First-principles data

When an N dangling bond (backed by two Ga and one Al) near the interface of Si3N4 on the polar faces of Al0.25Ga0.75N (0.9 Å into the Al0.25Ga0.75N from interface 2, the N face, (000-1), of Al0.25Ga0.75N against Si3N4, total charge 0, reaction: N-H + H′2 → N-H′ + HH′) is calculated with r2SCAN meta-GGA (remark: one path at one site in one model; not checked against measurements), the energy of the initial state relative to the neutral passivated site alone and H2 in the gas is 0.14 eV, the energy of the transition state relative to the neutral passivated site alone and H2 in the gas is 2.22 eV and the energy of the final state relative to the neutral passivated site alone and H2 in the gas is 0.14 eV.